Simulation summary

| compound | space group | case | functional | result |
|---|---|---|---|---|
| Pb6Sn6S8Te3Se | Cm | - | PET-OMAD-S (machine-learned potential) | bulk modulus 50 GPa |
| Ca2TaPt3Si4 | P-4m2 | neutral Si vacancy (site 2 of 3), 40-atom cell | HSE06 | mean density of states in a window of roughly ±0.4 eV centred on E_F 0.361 states/eV per atom |